Calculated properties

compound; system; functional; remark; valence band maximum relative to the vacuum above (at 0.33 of the way from Γ to M in the supercell's folded zone) [eV]; share of the valence band maximum on layer 1 from the bottom [%]; share of the valence band maximum on layer 2 from the bottom [%]; conduction band minimum relative to the vacuum above (at Γ in the supercell's folded zone) [eV]; share of the conduction band minimum on layer 1 from the bottom [%]; share of the conduction band minimum on layer 2 from the bottom [%]
monolayer InTe isostructural with GaSe, on a monolayer of polar Ga2Se3 isostructural with α-In2Se3; √3×√3 on 2×2 cells, rotated by 30°, the polar layer strained to fit, the polar layer's dipole away from GaSe-type InTe, which lies on its sixfold side; rev-vdW-DF2 with spin-orbit coupling; not checked against measurements; -5.429; 11; 89; -4.916; 99; 1